First-principles data

1. InAl3Bi4 (I-42m): r2SCAN enthalpy of formation -0.02 eV atom⁻¹
2. AlBO5Ti (P21/c, no. 14): r²SCAN+U enthalpy of formation -3.11 eV atom⁻¹
3. ordered Sn0.5Ge0.5Te (R3m, no. 160): HSEsol enthalpy of formation -0.16 eV atom⁻¹
4. Ac5GePb3 (P63/mcm, no. 193): r2SCAN enthalpy of formation -0.76 eV atom⁻¹
5. AlHf2Re (Fm-3m, no. 225): r2SCAN enthalpy of formation -0.41 eV atom⁻¹
6. LaNb3O6 (P63/mcm): HSE06 enthalpy of formation -2.87 eV atom⁻¹
7. Cd2HgMgS4 (I-42m, no. 121): r2SCAN enthalpy of formation -0.86 eV atom⁻¹
8. As3Fe2Na3Rh (Pmmn, no. 59): r2SCAN enthalpy of formation -0.45 eV atom⁻¹